Calculated properties

DFT-r2SCAN gives h-BN-type MgO an elastic constant C11 of 195 GPa, an elastic constant C12 of 131 GPa, an elastic constant C13 of 78.8 GPa, an elastic constant C33 of 274 GPa and an elastic constant C44 of 122 GPa.